1. Sn3S4 (space group C2/m): HSE06, with r²SCAN's spin-orbit correction computed photodiode E_g 0.74 eV
2. CaCeP2 (space group I41/amd), wavelength: 850, thickness: 1500, diameter: 20, bias: 2, gap: HSE06, bands: hse06: HSE06, with r²SCAN's spin-orbit correction computed photodiode E_g 0.93 eV
3. perovskite strontium hafnium sulfide, wavelength: 355, thickness: 2000, diameter: 80, bias: 5, gap: HSE06, bands: semilocal: HSE06, with r²SCAN's spin-orbit correction computed photodiode E_g 2.21 eV
4. NaLiZn4In2Te8 (space group Pm): HSE06, with r²SCAN's spin-orbit correction computed photodiode E_g 1.77 eV
5. Ge3Si (space group P3m1), wavelength: 940, thickness: 600, diameter: 5, bias: 1.2, gap: HSE06, bands: hse06, shift: 0.2: HSE06, with r²SCAN's spin-orbit correction and a shift set by hand (remark: with an input set by hand) computed photodiode E_g 0.77 eV
6. NaSbTeO6 (space group P321), wavelength: 248, thickness: 2000, diameter: 80, bias: 5, gap: HSE06, bands: semilocal: HSE06, with r²SCAN's spin-orbit correction computed photodiode E_g 3.41 eV
7. Ti15MoN17Br15 (space group P4mm), wavelength: 850, thickness: 1500, diameter: 30, bias: 3, gap: HSE06, bands: hse06: HSE06, with r²SCAN's spin-orbit correction computed photodiode E_g 1.33 eV
8. In2Ga2AsP3 (space group C2), wavelength: 670, thickness: 2000, diameter: 20, bias: 3, gap: HSE06, bands: semilocal, shift: 0.12: HSE06, with r²SCAN's spin-orbit correction and a shift set by hand (remark: with an input set by hand) computed photodiode E_g 1.72 eV
9. barium zirconate (space group I4/mcm), wavelength: 193, thickness: 2000, diameter: 80, bias: 5, gap: HSE06, bands: semilocal: HSE06, with r²SCAN's spin-orbit correction computed photodiode E_g 4.69 eV
10. Ga3AlO6 (space group Cm): HSE06, with r²SCAN's spin-orbit correction computed photodiode E_g 4.61 eV
11. GaSbSe (space group Pnma), wavelength: 980, thickness: 1000, diameter: 20, bias: 1, gap: HSE06, bands: hse06: HSE06, with r²SCAN's spin-orbit correction computed photodiode E_g 1.31 eV
12. MgSnN2 (space group Pbam), wavelength: 470, thickness: 500, diameter: 20, bias: 1.2, gap: HSE06, bands: semilocal: HSE06, with r²SCAN's spin-orbit correction computed photodiode E_g 2.14 eV
13. YBiGaSbO7 (space group Ima2), wavelength: 248, thickness: 2000, diameter: 50, bias: 3, gap: HSE06, bands: semilocal: HSE06, with r²SCAN's spin-orbit correction computed photodiode E_g 4.11 eV
14. CeTh4O10 (space group I4/mmm): HSE06, with r²SCAN's spin-orbit correction computed photodiode E_g 3.29 eV
15. As2TeO8 (space group P21/c): HSE06, with r²SCAN's spin-orbit correction computed photodiode E_g 3.42 eV
16. Al2CTe (space group I-42d), wavelength: 405, thickness: 400, diameter: 20, bias: 0.8, gap: HSE06, bands: semilocal: HSE06, with r²SCAN's spin-orbit correction computed photodiode E_g 1.28 eV
17. Li2Cd(CN2)2 (space group P-3m1), wavelength: 248, thickness: 2000, diameter: 50, bias: 3, gap: HSE06, bands: semilocal: HSE06, with r²SCAN's spin-orbit correction computed photodiode E_g 4.24 eV
18. NaSiB3 (space group R-3m), wavelength: 355, thickness: 2000, diameter: 50, bias: 3, gap: HSE06, bands: semilocal, shift: -0.2: HSE06, with a shift set by hand (remark: with an input set by hand) computed photodiode E_g 3.20 eV
19. CdZnSeS (space group R3m), wavelength: 405, thickness: 500, diameter: 20, bias: 1.2, gap: HSE06, bands: semilocal: HSE06, with r²SCAN's spin-orbit correction computed photodiode E_g 2.07 eV
20. BiSbSeS3 (space group C2/m), wavelength: 530, thickness: 500, diameter: 5, bias: 0, gap: HSE06, bands: semilocal: HSE06, with r²SCAN's spin-orbit correction computed photodiode E_g 1.34 eV
21. HfGe2N4 (space group R-3m), wavelength: 355, thickness: 2000, diameter: 50, bias: 3, gap: HSE06, bands: semilocal: HSE06, with r²SCAN's spin-orbit correction computed photodiode E_g 2.62 eV
22. magnesium indium sulfide (space group Fd-3m), wavelength: 248, thickness: 2000, diameter: 50, bias: 3, gap: HSE06, bands: semilocal: HSE06, with r²SCAN's spin-orbit correction computed photodiode E_g 2.73 eV
23. MgAs4 (space group P21/c), wavelength: 850, thickness: 600, diameter: 5, bias: 1.2, gap: HSE06, bands: hse06: HSE06, with r²SCAN's spin-orbit correction computed photodiode E_g 0.67 eV
24. PbSn5O12 (space group Cmmm), wavelength: 355, thickness: 2000, diameter: 50, bias: 3, gap: HSE06, bands: semilocal: HSE06, with r²SCAN's spin-orbit correction computed photodiode E_g 2.25 eV
25. Pd3P4S2 (space group P21/c), wavelength: 630, thickness: 500, diameter: 5, bias: 0, gap: HSE06, bands: semilocal, shift: 0.17: HSE06, with r²SCAN's spin-orbit correction and a shift set by hand (remark: with an input set by hand) computed photodiode E_g 1.81 eV
26. PtSiS3 (space group C2/m), wavelength: 355, thickness: 2000, diameter: 50, bias: 3, gap: HSE06, bands: semilocal, electron mobility: 300: HSE06, with r²SCAN's spin-orbit correction (remark: with an input set by hand) computed photodiode E_g 2.65 eV
27. calcium-ferrite-type CaGa2O4, wavelength: 193, thickness: 2000, diameter: 80, bias: 5, gap: HSE06, bands: semilocal: HSE06, with r²SCAN's spin-orbit correction computed photodiode E_g 5.10 eV
28. SrAl4C2N2 (space group P42/m), wavelength: 405, thickness: 400, diameter: 20, bias: 0.8, gap: HSE06, bands: semilocal: HSE06, with r²SCAN's spin-orbit correction computed photodiode E_g 2.09 eV
29. Sr2LaAlGe2O9 (space group C2/c): HSE06, with r²SCAN's spin-orbit correction computed photodiode E_g 5.22 eV
30. HgAl2SiSb4 (space group I-4), wavelength: 940, thickness: 600, diameter: 5, bias: 1.2, gap: HSE06, bands: hse06: HSE06, with r²SCAN's spin-orbit correction computed photodiode E_g 0.53 eV
31. BaMg2BiSb (space group Pnma), wavelength: 980, thickness: 1000, diameter: 20, bias: 1, gap: HSE06, bands: hse06: HSE06, with r²SCAN's spin-orbit correction computed photodiode E_g 0.76 eV
32. LiBe2InTe4 (space group I-42m), wavelength: 470, thickness: 400, diameter: 20, bias: 0.8, gap: HSE06, bands: semilocal: HSE06, with r²SCAN's spin-orbit correction computed photodiode E_g 1.80 eV